Calculated properties

C2H4 adsorbed on the Mo (321) facet by detailed balance with unit sticking on RPBE//rev-vdW-DF2 (remark: the same calculation in rev-vdW-DF2 missed its lab check on binding energies) -> log10(k_des/s⁻¹) at 200 °C 8.5, log10(k_des/s⁻¹) at 300 °C 10.0, log10(k_des/s⁻¹) at 400 °C 11.1
adsorbed Si3H8 on silicon-terminated MoSi2(10-11) (hexagonal polymorph) by detailed balance with unit sticking on rev-vdW-DF2 (remark: this method missed its lab check on binding energies) -> log10(k_des/s⁻¹) at 200 °C 11.2, log10(k_des/s⁻¹) at 300 °C 12.0, log10(k_des/s⁻¹) at 400 °C 12.5
H2O adspecies on the Si termination of C54 TiSi2(111) by detailed balance with unit sticking on r2SCAN+rVV10//rev-vdW-DF2 (remark: the same calculation in rev-vdW-DF2 missed its lab check on binding energies) -> log10(k_des/s⁻¹) at 200 °C 11.4, log10(k_des/s⁻¹) at 300 °C 12.0, log10(k_des/s⁻¹) at 400 °C 12.4
C2H6 adsorbed on the Ru (0001) facet by detailed balance with unit sticking on r2SCAN+rVV10//rev-vdW-DF2 (remark: the same calculation in rev-vdW-DF2 missed its lab check on binding energies) -> log10(k_des/s⁻¹) at 200 °C 10.5, log10(k_des/s⁻¹) at 300 °C 11.0, log10(k_des/s⁻¹) at 400 °C 11.4